* m-HfO2, (In_Hf–N_O) defect complex, charge +1, spin 1/2, on the O site with 3 Hf at a mean 2.08 Å, about C1 symmetry, nucleus: Hf with 6 O at 2.05 to 2.24 Å and 1 N at 2.25 Å, 2.25 Å from the atom with the most spin: DD-PBE0 on HSE06 geometries (remark: the isotropic part lacks core polarization) ¹⁷⁷Hf Fermi contact hyperfine interaction -16.0 MHz, ¹⁷⁷Hf dipolar HFC A_dip (A∥ = A_iso + 2A_dip) -0.82 MHz
* low quartz (SiO2), (C_Si–Zr_Si) defect complex, charge +1, spin 1/2, about C1 symmetry, nucleus: Si with 4 O at 1.61 to 1.62 Å, 3.91 Å from the atom with the most spin: DD-PBE0 on HSE06 geometries (remark: the isotropic part lacks core polarization) isotropic HFCC of ²⁹Si 0.90 MHz, anisotropic ²⁹Si hyperfine constant b (A∥ = a + 2b) -0.25 MHz